DFT results

Crystal, Space group, System, Functional, Remark, Change in rigid work of separation per Os atom relative to the pure crystal [eV], "Peak cohesive stress in unrelaxed cleavage, approximated by the stress at r2SCAN's peak-stress opening [GPa]", "Relative change in maximum cleavage stress with respect to the pristine crystal, estimated at the separation where the r²SCAN traction peaks [%]"
Ir, Fm-3m, "cleavage through a sheet of Os on Ir sites in the (111) plane, 3.91 Os per nm² or 1 per 4 primitive cells of the plane, neutral cell, cut between atomic planes 2.22 Å apart", RPBE on rescaled r2SCAN geometries, not checked against measurements, 0.37, 39.0, 4.6